Computed values

aluminium monotelluride (space group Fm-3m, no. 225) by PET-OMat-S (machine-learned potential) (remark: doubtful: it includes the strain energy of another functional's geometry) -> energy relative to the R3m structure 166.1 meV/atom
aluminium monoselenide (space group P6_3/mmc, no. 194) by PET-OMAD-S (machine-learned potential) (remark: doubtful: it includes the strain energy of another functional's geometry) -> energy relative to the R3m structure 314.3 meV/atom
ordered Mg0.5Zn0.5S (space group P-4m2, no. 115) by RPA@r²SCAN -> energy relative to the R3m structure 0.85 meV/atom